Simulation summary

compound; space group; functional; remark; enthalpy of formation [eV atom⁻¹]
orthorhombic V4CN3; No. 65; DFT-PBE; -; -0.89
tetragonal SrGd2FeS5; No. 140; PBE+U; -; -1.90
rhombohedral In5Ga2NAs6; No. 160; PBE+D3(BJ); -; -0.09
orthorhombic In3Sb2As; No. 20; SevenNet-l3i5 (machine-learned potential); -; -0.15
orthorhombic ordered Ta0.5Nb0.5Ge2; No. 22; DFT-r2SCAN; -; -0.22
monoclinic MoPdGe2; No. 4; DFT-r2SCAN; doubtful: it includes the strain energy of another functional's geometry; -0.17
Ge2C; P-3m1; DFT-PBE; -; 1.25
AgBeN; P21/c; vdW-DF2; doubtful: it includes the strain energy of another functional's geometry; -0.26
Ba2Zr2N3F3; P-4m2; DFT-PBE; -; -2.26
Ga2AlN2Sb; Imm2; PET-MAD-S 1.6 (machine-learned potential); doubtful: it relaxed to a cell whose proportions differ from the given one's by over 8%; -0.32
cubic SrTl; No. 221; DFT-PBE; -; -0.43
cubic KSrZrNbO6; No. 216; LAK; -; -3.28
orthorhombic AgPAsI; No. 25; DFT-PBEsol; -; 0.23
hexagonal ZrTaN2; No. 187; SCAN; doubtful: it includes the strain energy of another functional's geometry; -1.55
rhombohedral LaYAl2O6; No. 155; SevenNet-0 (machine-learned potential); -; -3.32
tetragonal NaBiO2; No. 99; MACE-MPA-0 (machine-learned potential); -; -1.37